crystal & space group & system & theory & nitrogen atoms accommodated per host formula unit \\
\hline
Fe4AlGe & P3m1 & element: N & the filling of voids (a learned potential's choice of filling) & 1 \\